Computed values

the gas-phase dissociative electron attachment e⁻ + Ru(PhEt)(C4H6) → Ru(C4H6)⁻ + PhEt (PhEt: ethylbenzene, ligand: butadiene) was studied in r2SCAN-D4//ωB97X-D3(BJ) (remark: not checked against measurements), where its thermodynamic threshold energy at 0 K equals 2.71 eV. Within ωB97M-V//ωB97X-D3(BJ), the gas-phase dissociative ionization e⁻ + SbCl2(OEt) → SbCl2⁺ + OEt + 2 e⁻ (remark: not checked against measurements; a structure keeps a stray imaginary mode) is found to have a thermodynamic threshold energy at 0 K of 11.38 eV.